Calculated properties

At the r2SCAN level, Ru at the Σ3 (112)[1-10] symmetric tilt grain boundary of bcc Mo (most stable site, one solute atom per 0.73 nm²) shows a distance from the Ru solute to the nearest Mo atom of 2.68 angstrom, a Bader charge of solute Ru of -0.85 e and a volume of the Voronoi polyhedron around the Ru solute of 15.7 Å^3.